Simulation summary

Boltzmann transport at a constant relaxation time (r2SCAN's bands fitted to HSE06's, with spin-orbit coupling) predicts that CdSb$_2$ (space group No. 98) (temperature: 600, bands: hse06) has a Seebeck coefficient without doping at 600 K of -133 μV/K.

r2SCAN+rVV10 gives Ga$_2$Ir$_2$Mg (space group No. 164) a density of 11.31 g/cm³, an energy above competing phases of 183 meV/atom, a cohesive energy of 4.96 eV/atom and a states at Fermi level of 0.42 per eV per atom.

r2SCAN with the coupling to phonons predicts that BH$_2$Pd$_4$ (space group No. 65) has a Sommerfeld coefficient γ in r2SCAN of 4.49 mJ/(mol K²).

r2SCAN+rVV10 gives the (101) facet of zinc cyanamide (ZnCN$_2$) (space group No. 131) a surface energy of 0.66 J/m².

r²SCAN predicts that AgAuGaInSeTe$_3$ (space group No. 1) has a density of 6.41 g/cm³ and a cohesive energy of 2.96 eV/atom.

r²SCAN predicts that TlNi8F24 (space group Pm-3) has a shear modulus of 34 GPa and a Young's modulus of 87 GPa.

HSE06 gives silver metagermanate (Ag$_2$GeO$_3$) (space group No. 86) a calculated band gap of 1.27 eV. Experimentally, Ag2GeO3 (phase not stated) has a band gap of 1.8 eV.

r²SCAN predicts that ZnGa5Al6Nb3O24 (space group Cm) has an electronic permittivity of 4.40, a lowest optical vibration of -70 cm⁻¹, a highest vibration at Γ, with the longitudinal shift of 855 cm⁻¹, a largest principal Born charge of Nb of 13.78 e and a largest principal refractive index of 2.43.

r²SCAN predicts that tetragonal TbPd2PtB (space group P4mm) has a density of 12.19 g/cm³, an energy above competing phases of 33 meV/atom and a states at Fermi level of 0.16 per eV per atom.

perturbation theory (r2SCAN+U) gives CuLuO$_3$ (space group No. 62) an electronic permittivity, as AMSET was given it of 8.7.

r²SCAN predicts that the (010) facet of BaO$_6$PbPoZr (space group No. 15) (remark: perhaps lowered by a distortion) has a surface energy of 0.60 J/m².

HSE06 gives CaN$_5$TaTiZn$_2$ (space group No. 9) an energy of formation of -0.90 eV per atom.